Computed values

## monoclinic HfO2 [No. 14], Zr_Hf-N_O complex, charge +2, spin 1/2, on the O site with 3 Hf at a mean 2.08 Å, about C1 symmetry, nucleus: Hf with 7 O at 2.06 to 2.28 Å, 3.09 Å from the atom with the most spin
HSE06 hybrid DFT results
remark: the isotropic part lacks core polarization
isotropic hyperfine coupling constant of ¹⁷⁷Hf: 17.0 MHz
¹⁷⁷Hf anisotropic hyperfine parameter b (A∥ = a + 2b): 1.58 MHz

## ordered Hf0.5Zr0.5O2 [No. 7], N_O-F_O complex, polar orthorhombic phase, Hf and Zr in alternate (001) planes, charge +1, spin 1/2, on the O site with 1 Hf and 2 Zr at a mean 2.11 Å and the O site with 2 Hf and 1 Zr at a mean 2.11 Å, about C1 symmetry, nucleus: Hf with 1 N at 2.11 Å and 6 O at 2.12 to 2.23 Å, 2.11 Å from the atom with the most spin
HSE06 hybrid DFT results
remark: this charge is never the stable one; the isotropic part lacks core polarization
isotropic hyperfine coupling constant of ¹⁷⁷Hf: -25.2 MHz
¹⁷⁷Hf anisotropic hyperfine parameter b (A∥ = a + 2b): 0.66 MHz